Task: estimate the DFT-PBEsol result for MnNi3S4 in P-43m.
Answer: isotropic Poisson ratio (VRH) 0.310, longitudinal sound velocity v_l (polycrystalline) 5.122 km s⁻¹, polycrystalline transverse sound velocity 2.687 km s⁻¹ and Debye temperature Θ_D from the average sound velocity 353.2 K